Calculated properties

* initially bare amorphous HfO2, then modified (added HBr: 5.0 per nm²), recoil ejection of H2O from the surface, kick along the outward normal to the group H2O as a whole, which has 1 O-Hf bond to the surface and whose O lies 3.60 Å below the highest atom, 1.19 nm² cell at 0 K: r2SCAN (remark: not checked against measurements; a learned potential made the glass) frozen-atom removal energy (to take neutral H2O far away with every atom frozen) 1.56 eV